compound  system  theory  remark  result
initially clean Cu(100) after adsorption of 11.8 Br atoms per nm²  reaction 1/2 Br2(g) → Br(surface), A = 1.01 nm² per surface cell  RPBE//r2SCAN+rVV10  r2SCAN+rVV10 missed its lab check; a rebuilt layer, which a real surface needn't reach  mean reaction energy (from zero up to this coverage) -0.96 eV; mean reaction energy (from 7.9 per nm² up to this coverage) -0.34 eV
Cl-substituted a-Al2O3 (initially bare, 2.7 O nm⁻² replaced, 2 Cl for each)  reaction O(surface) + 2 HCl(g) → 2 Cl(surface) + H2O(g), A = 1.11 nm² per surface cell  RPBE//r2SCAN+rVV10  not checked against measurements; a rebuilt layer, which a real surface needn't reach; one patch of a glass that a learned potential made  mean reaction energy (from zero up to this coverage) -1.05 eV; mean reaction energy (from 0.9 per nm² up to this coverage) -0.72 eV
partially Br-substituted Si(100)-(2×1):H (one H per dimer atom, 5.1 H nm⁻² exchanged for Br)  reaction H(surface) + 1/2 Br2(g) → Br(surface) + 1/2 H2(g), A = 1.18 nm² per surface cell  rev-vdW-DF2//r2SCAN+rVV10  r2SCAN+rVV10 missed its lab check on metals  mean reaction energy (from zero up to this coverage) -1.32 eV
hydroxylated bixbyite In2O3(111), with 3.4 bridging OH per nm², after replacing 3.4 OH per nm² by Cl  reaction OH(surface) + HCl(g) → Cl(surface) + H2O(g), A = 1.78 nm² per surface cell  RPBE//r2SCAN+rVV10  not checked against measurements  mean reaction energy (from zero up to this coverage) -0.58 eV; mean reaction energy (from 2.3 per nm² up to this coverage) -0.25 eV
4H-SiC(0001), with one H on each top Si atom, after replacing 9.2 H per nm² by F  reaction H(surface) + 1/2 F2(g) → F(surface) + 1/2 H2(g), 0.98 nm² cell  HSE06//r2SCAN+rVV10  r2SCAN+rVV10 missed its lab check on metals; a rebuilt layer, which a real surface needn't reach; on the hexagonally stacked one of this polytype's two terraces  mean reaction energy (from zero up to this coverage) -4.04 eV
monolayer MoS2, after replacing 2.9 S per nm² by 2 O each  reaction S(surface) + 2 H2O(g) → 2 O(surface) + H2S(g) + H2(g), 1.40 nm² cell  rev-vdW-DF2//r2SCAN+rVV10  not checked against measurements; a rebuilt layer, which a real surface needn't reach; this coverage is unstable against its neighbours, or a lower structure was missed  mean reaction energy (from zero up to this coverage) 2.98 eV; mean reaction energy (from 0.7 per nm² up to this coverage) 2.98 eV
initially bare W(110), after adsorbing 1.2 F per nm²  reaction F(g) → F(surface), 0.85 nm² cell  RPBE//r2SCAN+rVV10  r2SCAN+rVV10 missed its lab check  mean reaction energy (from zero up to this coverage) -4.50 eV
initially bare NiAl(110), after adsorbing 8.7 Br per nm²  reaction HBr(g) → Br(surface) + 1/2 H2(g), 0.92 nm² cell  RPBE//r2SCAN+rVV10  r2SCAN+rVV10 missed its lab check  mean reaction energy (from zero up to this coverage) -0.66 eV
hydroxylated monoclinic HfO2(-111), with 2.3 terminal OH and 2.3 bridging OH per nm², after replacing 3.1 OH per nm² by F  reaction OH(surface) + HF(g) → F(surface) + H2O(g), 1.31 nm² cell  r2SCAN+rVV10  not checked against measurements  mean reaction energy (from zero up to this coverage) -0.47 eV; mean reaction energy (from 1.5 per nm² up to this coverage) -0.37 eV
Ge(111), with one H on each top Ge atom, after replacing 7.2 H per nm² by I  reaction H(surface) + 1/2 I2(g) → I(surface) + 1/2 H2(g), 1.25 nm² cell  rev-vdW-DF2//r2SCAN+rVV10  r2SCAN+rVV10 missed its lab check on metals  mean reaction energy (from zero up to this coverage) -0.84 eV
rearranged form of fluorinated rutile TiO2(110), with terminal F and bridging F, after adsorbing 5.2 HF per nm²  reaction HF(g) → HF(surface, split or whole), 1.15 nm² cell  HSE06//r2SCAN+rVV10  not checked against measurements; a rebuilt layer, which a real surface needn't reach; sensitive to the slab's thickness  mean reaction energy (from zero up to this coverage) -0.86 eV; mean reaction energy (from 3.5 per nm² up to this coverage) -1.06 eV
hydroxylated MgO(111) surface (13.1 bridging OH per nm²) after adsorption of 4.4 HF per nm²  reaction HF(g) → HF(surface, split or whole), A = 0.92 nm² per surface cell  r2SCAN+rVV10  not checked against measurements; a rebuilt layer, which a real surface needn't reach  mean reaction energy (from zero up to this coverage) -1.56 eV; mean reaction energy (from 2.2 per nm² up to this coverage) -1.58 eV
rearranged form of bare β-Si3N4(0001), after replacing 2.7 N per nm² by 3 Cl each  reaction N(surface) + 3 HCl(g) → 3 Cl(surface) + NH3(g), 1.50 nm² cell  r2SCAN+rVV10  not checked against measurements; a rebuilt layer, which a real surface needn't reach; its edge-sharing tetrahedra may be unusually reactive  mean reaction energy (from zero up to this coverage) -5.39 eV; mean reaction energy (from 2.0 per nm² up to this coverage) 1.25 eV
Si0.5Ge0.5(100)-(2×1):H surface (one H on each dimer atom) with 1.6 O per nm² then adsorbed  reaction H2O(g) → O(surface) + H2(g), A = 1.23 nm² per surface cell  HSE06//r2SCAN+rVV10  r2SCAN+rVV10 missed its lab check on metals; a rebuilt layer, which a real surface needn't reach; one random arrangement of the alloy  mean reaction energy (from zero up to this coverage) -0.87 eV
initially bare Al(110), after adsorbing 4.4 N per nm²  reaction 1/2 N2(g) → N(surface), 0.90 nm² cell  RPBE//r2SCAN+rVV10  r2SCAN+rVV10 missed its lab check; a rebuilt layer, which a real surface needn't reach  mean reaction energy (from zero up to this coverage) -1.04 eV; mean reaction energy (from 2.2 per nm² up to this coverage) -1.26 eV
F-modified α-quartz SiO2(0001) with F in place of 6.3 OH per nm², on a surface of 9.7 geminal silanols per nm²  reaction OH(surface) + 1/2 F2(g) → F(surface) + 1/2 O2(g) + 1/2 H2(g), A = 1.44 nm² per surface cell  RPBE//r2SCAN+rVV10  not checked against measurements  mean reaction energy (from zero up to this coverage) -0.64 eV
GaN(0001) surface with 3/4 ML OH and 1/4 ML H2O atop Ga, after substitution of Br for 5.7 OH per nm²  reaction OH(surface) + HBr(g) → Br(surface) + H2O(g), A = 1.05 nm² per surface cell  HSE06//r2SCAN+rVV10  not checked against measurements; a rebuilt layer, which a real surface needn't reach; the polar slab has an unscreened field; the starting surface has a lower form  mean reaction energy (from zero up to this coverage) -0.51 eV; mean reaction energy (from 2.9 per nm² up to this coverage) -0.33 eV
initially bare amorphous InGaZnO4, after replacing 1.7 O per nm² by 2 Cl each  reaction O(surface) + 2 HCl(g) → 2 Cl(surface) + H2O(g), 1.16 nm² cell  HSE06//r2SCAN+rVV10  not checked against measurements; one patch of a glass that a learned potential made  mean reaction energy (from zero up to this coverage) -2.65 eV; mean reaction energy (from 0.9 per nm² up to this coverage) -2.49 eV
initially clean Ag(111) after adsorption of 3.5 Cl atoms per nm²  reaction Cl(g) → Cl(surface), A = 0.86 nm² per surface cell  r2SCAN+rVV10  this method missed its lab check  mean reaction energy (from zero up to this coverage) -3.34 eV
initially bare RuAl(110), after adsorbing 12.0 S per nm²  reaction S(g) → S(surface), 1.00 nm² cell  RPBE//r2SCAN+rVV10  r2SCAN+rVV10 missed its lab check; a rebuilt layer, which a real surface needn't reach; r2SCAN+rVV10's magnetism here may be an artefact  mean reaction energy (from zero up to this coverage) -4.02 eV
initially bare Mo(100), after adsorbing 2.5 S per nm²  reaction S(g) → S(surface), 0.79 nm² cell  r2SCAN+rVV10  this method missed its lab check; r2SCAN+rVV10's magnetism here may be an artefact  mean reaction energy (from zero up to this coverage) -6.99 eV
clean TiN(100) surface after uptake of 8.4 O atoms/nm²  reaction O(g) → O(surface), A = 0.71 nm² per surface cell  r2SCAN+rVV10  not checked against measurements; a rebuilt layer, which a real surface needn't reach; the slab may be too thin  mean reaction energy (from zero up to this coverage) -6.29 eV
initially clean Ru(0001) after adsorption of 15.9 Br atoms per nm²  reaction HBr(g) → Br(surface) + 1/2 H2(g), A = 0.76 nm² per surface cell  rev-vdW-DF2//r2SCAN+rVV10  r2SCAN+rVV10 missed its lab check; a rebuilt layer, which a real surface needn't reach  mean reaction energy (from zero up to this coverage) -0.64 eV
hydroxylated bixbyite Y2O3(111), with 3.1 bridging OH per nm², after replacing 3.1 OH per nm² by Cl  reaction OH(surface) + HCl(g) → Cl(surface) + H2O(g), A = 1.94 nm² per surface cell  RPA@PBEsol//r2SCAN+rVV10  not checked against measurements  mean reaction energy (from zero up to this coverage) -0.70 eV
initially clean α-MoO3(010) surface with 0.8 O atoms per nm² each replaced by 2 F  reaction O(surface) + 2 HF(g) → 2 F(surface) + H2O(g), A = 1.29 nm² per surface cell  RPA@PBEsol//r2SCAN+rVV10  not checked against measurements; the slab may be too thin  mean reaction energy (from zero up to this coverage) 0.32 eV
initially bare InP(110), after adsorbing 4.1 HF per nm²  reaction HF(g) → HF(surface, split or whole), 1.47 nm² cell  rev-vdW-DF2//r2SCAN+rVV10  r2SCAN+rVV10 missed its lab check on metals; a rebuilt layer, which a real surface needn't reach  mean reaction energy (from zero up to this coverage) -1.00 eV; mean reaction energy (from 2.0 per nm² up to this coverage) -1.02 eV
AlN(10-10), bare before modification, with each of 2.2 N per nm² replaced by 3 F  reaction N(surface) + 3/2 F2(g) → 3 F(surface) + 1/2 N2(g), A = 0.93 nm² per surface cell  rev-vdW-DF2//r2SCAN+rVV10  not checked against measurements  mean reaction energy (from zero up to this coverage) -13.42 eV
rearranged form of bare C54-TiSi2(001), after adsorbing 5.1 H per nm²  reaction 1/2 H2(g) → H(surface), 1.57 nm² cell  rev-vdW-DF2//r2SCAN+rVV10  not checked against measurements  mean reaction energy (from zero up to this coverage) -0.17 eV; mean reaction energy (from 3.8 per nm² up to this coverage) -0.26 eV
initially clean Ni(111) after adsorption of 1.6 Cl atoms per nm²  reaction 1/2 Cl2(g) → Cl(surface), A = 0.62 nm² per surface cell  r2SCAN+rVV10  this method missed its lab check  mean reaction energy (from zero up to this coverage) -2.56 eV
HCl/m-ZrO2(-111) at a coverage of 1.5 HCl per nm², starting from the clean surface  reaction HCl(g) → HCl(surface, split or whole), A = 1.33 nm² per surface cell  HSE06//r2SCAN+rVV10  not checked against measurements  mean reaction energy (from zero up to this coverage) -1.77 eV; mean reaction energy (from 0.8 per nm² up to this coverage) -1.76 eV
initially clean Pt(110) after adsorption of 9.2 Cl atoms per nm²  reaction HCl(g) → Cl(surface) + 1/2 H2(g), A = 0.87 nm² per surface cell  RPBE//r2SCAN+rVV10  r2SCAN+rVV10 missed its lab check; its electronic state is in doubt; r2SCAN+rVV10's magnetism here may be an artefact  mean reaction energy (from zero up to this coverage) -0.16 eV